Computed values

formula & symmetry & functional & result \\
\hline
Ti$_4$S & No. 13 & r²SCAN & D$_{calc}$ 4.32 g/cm^3; energy above the convex hull of competing phases 171 meV atom⁻¹; atomization energy per atom 4.90 eV/atom; DOS at E$_F$ 0.75 per eV per atom \\
TlMgNa$_2$ & No. 216 & r²SCAN & D$_{calc}$ 4.48 g/cm^3; energy above the convex hull of competing phases 9 meV atom⁻¹; atomization energy per atom 1.58 eV/atom; DOS at E$_F$ 0.39 per eV per atom \\
Ca$_2$Li$_3$SbO$_6$ & No. 70 & r²SCAN & D$_{calc}$ 3.78 g/cm^3; energy above the convex hull of competing phases 32 meV atom⁻¹; atomization energy per atom 4.76 eV/atom \\
ZnCsI$_3$ & No. 36 & r2SCAN+rVV10 & D$_{calc}$ 4.58 g/cm^3; energy above the convex hull of competing phases -1 meV atom⁻¹; atomization energy per atom 2.50 eV/atom \\
Pd$_2$La$_2$O$_7$ & No. 227 & r2SCAN+rVV10 & D$_{calc}$ 6.96 g/cm^3; energy above the convex hull of competing phases -34 meV atom⁻¹; atomization energy per atom 5.46 eV/atom \\
Ni$_3$Ca & No. 166 & r2SCAN+rVV10 & D$_{calc}$ 6.41 g/cm^3; energy above the convex hull of competing phases -4 meV atom⁻¹; atomization energy per atom 4.34 eV/atom; DOS at E$_F$ 0.67 per eV per atom \\
Cu2MgSnTe4 & I-4 & r2SCAN+rVV10 & D$_{calc}$ 5.49 g/cm^3; energy above the convex hull of competing phases 30 meV atom⁻¹; atomization energy per atom 3.28 eV/atom \\
Ru$_2$Tb$_5$Te$_2$ & No. 63 & r²SCAN & D$_{calc}$ 8.87 g/cm^3; energy above the convex hull of competing phases 36 meV atom⁻¹; DOS at E$_F$ 0.74 per eV per atom \\